Crystal	Symmetry	System	Theory	Remark	(0/+) charge transition level above the VBM [eV]	(0/+) charge transition level below the CBM [eV]
monoclinic YIn₃S₆	P2₁/m, No. 11	F-for-S substitution (FS), atomic position 2e: 0.96, 0.25, 0.1	r2SCAN with HSE06 band edges	further charges may be stable	1.97	0.01